[PBEsol] ScBN2 in P3m1, at 4 GPa (remark: without LO-TO splitting): highest Γ-point phonon frequency = 1071 cm-1